Calculated properties

HfScSi (Ima2) / BEEF-vdW / density of electronic states g(E) within roughly 0.2 eV on either side of the Fermi level 1.138 states/eV per atom
TaVN (P31m) / GGA-PBEsol / density of electronic states g(E) within roughly 0.2 eV on either side of the Fermi level 0.422 states/eV per atom / Voigt–Reuss–Hill shear modulus 156.8 GPa / Young's modulus (Voigt–Reuss–Hill average) 398.9 GPa / second-order elastic constant C11 497.2 GPa / second-order elastic constant C12 179.4 GPa / second-order elastic constant C13 197.2 GPa
W3Fe5 (P4/mmm) / AM05+SOC / density of electronic states g(E) within roughly 0.2 eV on either side of the Fermi level 0.817 states/eV per atom / max. atomic spin moment ms 2.068 μ_B / maximum on-site orbital magnetic moment (absolute value) 0.105 μ_B
Ba3Ca (P4/mmm) / GGA-PBEsol (remark: doubtful: the average over energy may be far from the value at the Fermi level itself, and can even change the other way) / density of electronic states g(E) within roughly 0.2 eV on either side of the Fermi level 1.461 states/eV per atom